First-principles data

- clean In0.5Ga0.5As(110) surface, As atom (bonded to 3 H, and to Ga of the surface) of intact adsorbed AsH3, surface coverage 0.69 nm⁻²: PBEsol ΔSCF on r²SCAN+rVV10 geometries (remark: its lab check passed, but had no case like this; the alloy is an ordered stand-in; its calibration, in a metal, may not carry over) As 3d5/2 binding energy (referenced to the vacuum level of the adsorbate-free surface, calibrated to one measured line) 47.82 eV
- clean β-Ga2O3(010) surface, As atom (in AsH2; bonded to 2 H, and to 2 Ga of the surface) of reacted AsH3 (split into AsH2 (on Ga) and H (on O)), surface coverage 0.73 nm⁻²: r²SCAN ΔSCF on r²SCAN+rVV10 geometries (remark: its lab check passed, but had no case like this; the surface is metastable, as it has a lower form; its calibration, in a metal, may not carry over; other products may be lower) As 3d5/2 binding energy (referenced to the vacuum level of the adsorbate-free surface, calibrated to one measured line) 48.32 eV